* berndtite (SnS2) (space group P-3m1), at 3 GPa: DFT (LDA) theoretical Eg 0.71 eV; vs experiment: SnS2 (hexagonal, P-3m1) at ambient pressure: band gap 2.3 eV